Simulation summary

crystal  system  functional  remark  result
amorphous InZnO_x (In/Zn = 5/1)  O atom (bonded to 4 In at 2.18 to 2.45 Å), sample 5, generated by quenching, no defect introduced  HSE06 on r2SCAN geometries  such values missed their lab check; a learned potential made the glass; the sign means little, as η is near 1  quadrupole coupling C_Q of ¹⁷O -2.87 MHz
a-In–Ga–Zn–O with cation ratio In:Ga:Zn = 2:1:2  O atom (bonded to 3 In; 3.10 Å from the defect) at an O vacancy holding one H (charge +1; as H on metal; the missing O was bonded to 1 In, 1 Ga and 1 Zn; nearest metals Ga at 1.7 Å, In at 2.3 Å, Zn at 2.4 Å, In at 3.3 Å and Zn at 3.3 Å)  LAK on r2SCAN geometries  such values missed their lab check; a learned potential made the glass  quadrupole coupling C_Q of ¹⁷O 3.91 MHz
amorphous GaZnO_x (Ga/Zn = 1/1)  O atom (bonded to 2 Ga and 2 Zn; 3.14 Å from the defect) at interstitial H (charge -1; as H on metal; nearest metals Zn at 1.7 Å, Zn at 1.7 Å, Ga at 2.6 Å, Ga at 3.0 Å and Zn at 3.4 Å)  r²SCAN  such values missed their lab check; a learned potential made the glass; the structure isn't a minimum in HSE06; usually not the lowest form at this charge  quadrupole coupling C_Q of ¹⁷O -3.58 MHz; field-gradient asymmetry η 0.75
a-In–Ga–Zn–O with cation ratio In:Ga:Zn = 4:1:1  O atom (bonded to 3 In at 2.03 to 2.14 Å), sample 5, generated by quenching, no defect introduced  r²SCAN  such values missed their lab check; a learned potential made the glass  quadrupole coupling C_Q of ¹⁷O 5.09 MHz; field-gradient asymmetry η 0.18
amorphous InGaO_x (In/Ga = 2/1)  O atom (bonded to 3 In and 1 Ga; 3.36 Å from the defect) at an O vacancy holding two H (charge +2; as one H on metal and a hydroxyl; the missing O was bonded to 1 In and 2 Ga; nearest metals Ga at 1.8 Å, Ga at 2.0 Å, In at 2.6 Å, In at 3.3 Å and In at 3.3 Å)  r²SCAN  such values missed their lab check; a learned potential made the glass; includes a lasting rearrangement of the glass  quadrupole coupling C_Q of ¹⁷O -2.11 MHz; field-gradient asymmetry η 0.53
amorphous InGaO_x (In/Ga = 1/5)  O atom (bonded to 3 Ga; 2.73 Å from the defect) at an O vacancy (charge 0; the missing O was bonded to 3 Ga; nearest metals Ga at 1.5 Å, Ga at 1.6 Å, Ga at 2.1 Å, Ga at 3.3 Å and Ga at 3.4 Å)  r²SCAN  such values missed their lab check; a learned potential made the glass  quadrupole coupling C_Q of ¹⁷O 5.38 MHz; field-gradient asymmetry η 0.36
a-In–Ga–Zn–O with cation ratio In:Ga:Zn = 2:1:3  O atom (bonded to 2 In, 1 Ga and 1 Zn at 1.83 to 2.35 Å), sample 7, generated by quenching, no defect introduced  HSE06 on r2SCAN geometries  such values missed their lab check; a learned potential made the glass  quadrupole coupling C_Q of ¹⁷O -2.93 MHz
amorphous InGaO_x (In/Ga = 3/1)  O atom (bonded to 2 In and 1 Ga; to 3 In and 1 Ga without the defect; 3.50 Å from the defect) at interstitial H (charge +1; as a hydroxyl; nearest metals Ga at 2.5 Å, In at 2.5 Å, Ga at 2.7 Å, In at 2.7 Å and Ga at 3.0 Å)  r²SCAN  such values missed their lab check; a learned potential made the glass; includes a lasting rearrangement of the glass  quadrupole coupling C_Q of ¹⁷O 4.73 MHz; field-gradient asymmetry η 0.65
a-In–Ga–Zn–O with cation ratio In:Ga:Zn = 3:1:1  O atom (bonded to 1 In, 2 Ga and 1 Zn; to 1 In and 2 Ga without the defect; 2.42 Å from the defect) at an O vacancy holding two H (charge 0; as two H on metals; the missing O was bonded to 2 In and 1 Ga; nearest metals In at 1.8 Å, Ga at 2.0 Å, In at 2.9 Å, Zn at 3.1 Å and In at 3.3 Å)  LAK on r2SCAN geometries  such values missed their lab check; a learned potential made the glass; includes a lasting rearrangement of the glass  quadrupole coupling C_Q of ¹⁷O 3.82 MHz
amorphous InGaO_x (In/Ga = 1/1)  O atom (bonded to 1 In and 2 Ga at 1.83 to 2.21 Å), sample 6, generated by quenching, no defect introduced  HSE06 on r2SCAN geometries  such values missed their lab check; a learned potential made the glass  quadrupole coupling C_Q of ¹⁷O 6.87 MHz
amorphous Ga2O3 (a-Ga2O3)  O atom (bonded to 3 Ga; 3.11 Å from the defect) at an O vacancy (charge +2; the missing O was bonded to 4 Ga; nearest metals Ga at 2.0 Å, Ga at 2.1 Å, Ga at 2.5 Å, Ga at 2.7 Å and Ga at 3.1 Å)  r²SCAN  such values missed their lab check; a learned potential made the glass  quadrupole coupling C_Q of ¹⁷O 5.13 MHz; field-gradient asymmetry η 0.60
amorphous InZnO_x (In/Zn = 1/3)  O atom (bonded to 3 In and 1 Zn; 3.61 Å from the defect) at an O vacancy holding two H (charge 0; as two H on metals; the missing O was bonded to 1 In and 3 Zn; nearest metals In at 2.0 Å, Zn at 2.1 Å, Zn at 2.1 Å, Zn at 2.3 Å and In at 3.3 Å)  LAK on r2SCAN geometries  such values missed their lab check; a learned potential made the glass  quadrupole coupling C_Q of ¹⁷O -1.85 MHz
amorphous Ga-Zn oxide (Ga:Zn = 2:1)  O atom (bonded to 2 Ga and 1 Zn; 3.68 Å from the defect) at interstitial H (charge -1; as a hydroxyl; nearest metals Ga at 2.5 Å, Zn at 2.6 Å, Ga at 2.7 Å, Zn at 2.7 Å and Zn at 2.9 Å)  LAK on r2SCAN geometries  such values missed their lab check; a learned potential made the glass; metals trap two of the electrons; includes a lasting rearrangement of the glass; the sign means little, as η is near 1  quadrupole coupling C_Q of ¹⁷O 3.22 MHz
amorphous InGaO_x (In/Ga = 1/2)  O atom (bonded to 2 In and 1 Ga; 3.25 Å from the defect) at interstitial H (charge -1; as a hydroxyl; nearest metals Ga at 2.5 Å, In at 2.6 Å, Ga at 2.8 Å, In at 2.9 Å and Ga at 2.9 Å)  r²SCAN  such values missed their lab check; a learned potential made the glass; metals trap two of the electrons, and in HSE06 such forms are almost never as stable as charge +1; includes a lasting rearrangement of the glass  quadrupole coupling C_Q of ¹⁷O -2.99 MHz; field-gradient asymmetry η 0.72
a-In–Ga–Zn–O with cation ratio In:Ga:Zn = 1:4:1  O atom (bonded to 1 In, 1 Ga and 1 Zn at 1.81 to 2.12 Å), sample 7, generated by quenching, no defect introduced  HSE06 on r2SCAN geometries  such values missed their lab check; a learned potential made the glass  quadrupole coupling C_Q of ¹⁷O 4.85 MHz
a-In–Ga–Zn–O with cation ratio In:Ga:Zn = 3:2:1  O atom (bonded to 3 In and 1 Ga; 3.17 Å from the defect) at an O vacancy (charge +2; the missing O was bonded to 1 In, 1 Ga and 2 Zn; nearest metals In at 2.2 Å, Zn at 2.3 Å, Ga at 2.5 Å, Zn at 2.6 Å and In at 3.6 Å)  r²SCAN  such values missed their lab check; a learned potential made the glass; includes a lasting rearrangement of the glass  quadrupole coupling C_Q of ¹⁷O 2.99 MHz; field-gradient asymmetry η 0.59
amorphous InZnO_x (In/Zn = 1/5)  O atom (bonded to 1 In and 3 Zn at 1.98 to 2.10 Å), sample 5, generated by quenching, no defect introduced  r²SCAN  such values missed their lab check; a learned potential made the glass; the sign means little, as η is near 1  quadrupole coupling C_Q of ¹⁷O 3.06 MHz; field-gradient asymmetry η 0.94
amorphous In-Zn oxide (In:Zn = 1:2)  O atom (bonded to 4 Zn; 3.41 Å from the defect) at interstitial H (charge -1; as H on metal; nearest metals Zn at 1.6 Å, Zn at 1.9 Å, In at 2.2 Å, Zn at 3.0 Å and In at 3.4 Å)  r²SCAN  such values missed their lab check; a learned potential made the glass; usually not the lowest form at this charge  quadrupole coupling C_Q of ¹⁷O 3.40 MHz; field-gradient asymmetry η 0.82
amorphous Ga-Zn oxide (Ga:Zn = 1:5)  O atom (bonded to 4 Zn; 3.72 Å from the defect) (the lower in coupling of 2 such) at an O vacancy (charge +2; the missing O was bonded to 2 Ga and 1 Zn; nearest metals Ga at 2.1 Å, Zn at 2.6 Å, Zn at 3.0 Å, Ga at 3.3 Å and Zn at 3.4 Å)  r²SCAN  such values missed their lab check; a learned potential made the glass; the sign means little, as η is near 1  quadrupole coupling C_Q of ¹⁷O 1.89 MHz; field-gradient asymmetry η 0.91
a-In–Ga–Zn–O with cation ratio In:Ga:Zn = 5:1:3  O atom (bonded to 3 In and 1 Zn at 2.12 to 2.48 Å), sample 6, generated by quenching, no defect introduced  HSE06 on r2SCAN geometries  such values missed their lab check; a learned potential made the glass  quadrupole coupling C_Q of ¹⁷O 3.16 MHz
amorphous InZnO_x (In/Zn = 2/1)  O atom (bonded to 2 In and 2 Zn at 1.95 to 2.21 Å), sample 5, generated by quenching, no defect introduced  HSE06 on r2SCAN geometries  such values missed their lab check; a learned potential made the glass  quadrupole coupling C_Q of ¹⁷O 1.65 MHz
amorphous In2O3 (a-In2O3)  O atom (bonded to 3 In; 3.79 Å from the defect) at an O vacancy (charge 0; the missing O was bonded to 4 In; nearest metals In at 1.7 Å, In at 2.2 Å, In at 2.3 Å, In at 2.6 Å and In at 3.8 Å)  LAK on r2SCAN geometries  such values missed their lab check; a learned potential made the glass; it may ionize in a larger cell; includes a lasting rearrangement of the glass  quadrupole coupling C_Q of ¹⁷O 4.24 MHz
a-In–Ga–Zn–O with cation ratio In:Ga:Zn = 1:2:1  O atom (bonded to 1 In, 1 Ga and 1 Zn at 1.85 to 2.27 Å), sample 6, generated by quenching, no defect introduced  r²SCAN  such values missed their lab check; a learned potential made the glass  quadrupole coupling C_Q of ¹⁷O 5.32 MHz; field-gradient asymmetry η 0.88
amorphous In-Ga-Zn oxide (In:Ga:Zn = 1:1:2)  O atom (bonded to 1 In, 1 Ga and 2 Zn; 2.76 Å from the defect) at interstitial H (charge -1; as H on metal; nearest metals Zn at 1.6 Å, In at 1.9 Å, Ga at 2.5 Å, Ga at 3.0 Å and Ga at 3.4 Å)  r²SCAN  such values missed their lab check; a learned potential made the glass; usually not the lowest form at this charge; includes a lasting rearrangement of the glass  quadrupole coupling C_Q of ¹⁷O -2.32 MHz; field-gradient asymmetry η 0.87
a-In–Ga–Zn–O with cation ratio In:Ga:Zn = 2:3:1  O atom (bonded to 2 In, 1 Ga and 1 Zn; 3.82 Å from the defect) at interstitial H (charge +1; as a hydroxyl; nearest metals Ga at 2.4 Å, Ga at 2.6 Å, In at 2.7 Å, Ga at 2.8 Å and Ga at 3.0 Å)  HSE06 on r2SCAN geometries  such values missed their lab check; a learned potential made the glass; the sign means little, as η is near 1  quadrupole coupling C_Q of ¹⁷O -2.53 MHz
amorphous InZnO_x (In/Zn = 1/1)  O atom (bonded to 4 In; 3.37 Å from the defect) at interstitial H (charge -1; as a hydroxyl; nearest metals In at 2.6 Å, Zn at 2.6 Å, In at 2.6 Å, In at 2.9 Å and Zn at 2.9 Å)  r²SCAN  such values missed their lab check; a learned potential made the glass; metals trap two of the electrons, and in HSE06 such forms are almost never as stable as charge +1; includes a lasting rearrangement of the glass  quadrupole coupling C_Q of ¹⁷O 2.01 MHz; field-gradient asymmetry η 0.45
amorphous GaZnO_x (Ga/Zn = 1/2)  O atom (bonded to 1 Ga and 3 Zn; 3.27 Å from the defect) at interstitial H (charge -1; as a hydroxyl; nearest metals Zn at 2.2 Å, Zn at 2.4 Å, Zn at 2.5 Å, Zn at 2.6 Å and Zn at 2.7 Å)  r²SCAN  such values missed their lab check; a learned potential made the glass; metals trap two of the electrons, and in HSE06 such forms are almost never as stable as charge +1; includes a lasting rearrangement of the glass  quadrupole coupling C_Q of ¹⁷O -2.26 MHz; field-gradient asymmetry η 0.66
amorphous InGaZnO4 (a-InGaZnO4)  O atom (neighbours Zn at 1.88 Å (which has 4 O), Ga at 1.89 Å (5 O), Ga at 1.96 Å (5 O); 2.8 Å from the defect) at interstitial H (charge -1; as H on metal; nearest metals Zn at 1.6 Å, In at 1.9 Å, Zn at 2.5 Å, Ga at 3.5 Å and Ga at 3.5 Å)  r²SCAN  such values missed their lab check; a learned potential made the glass; usually not the lowest form at this charge  quadrupole coupling C_Q of ¹⁷O 4.74 MHz; field-gradient asymmetry η 0.25
a-In–Ga–Zn–O with cation ratio In:Ga:Zn = 10:1:1  O atom (bonded to 3 In and 1 Zn; 2.53 Å from the defect) at an O vacancy (charge +2; the missing O was bonded to 4 In; nearest metals In at 2.1 Å, In at 2.2 Å, In at 2.5 Å, In at 2.6 Å and Zn at 3.4 Å)  r²SCAN  such values missed their lab check; a learned potential made the glass  quadrupole coupling C_Q of ¹⁷O -3.18 MHz; field-gradient asymmetry η 0.52
amorphous In-Ga-Zn oxide (In:Ga:Zn = 1:3:6)  O atom (bonded to 3 In and 1 Zn; 3.81 Å from the defect) at an O vacancy (charge +2; the missing O was bonded to 1 Ga and 3 Zn; nearest metals Zn at 2.0 Å, Zn at 2.1 Å, Zn at 2.1 Å, Ga at 2.5 Å and Zn at 3.2 Å)  r²SCAN  such values missed their lab check; a learned potential made the glass  quadrupole coupling C_Q of ¹⁷O 3.53 MHz; field-gradient asymmetry η 0.45
amorphous GaZnO_x (Ga/Zn = 5/1)  O atom (bonded to 4 Ga; 3.10 Å from the defect) at interstitial H (charge -1; as H on metal; nearest metals Ga at 1.6 Å, Ga at 1.7 Å, Ga at 2.8 Å, Ga at 3.0 Å and Ga at 3.1 Å)  HSE06 on r2SCAN geometries  such values missed their lab check; a learned potential made the glass; usually not the lowest form at this charge  quadrupole coupling C_Q of ¹⁷O -1.44 MHz